MgYPt2 [P4/mmm] | OFR2 | volume 18.2 A^3/atom
Cu3S2 [R32] | HSE03 (remark: doubtful: the average over energy may be far from the value at the Fermi level itself, and can even change the other way) | electronic density of states near the Fermi level (within about 0.2 eV) 0.857 states/eV per atom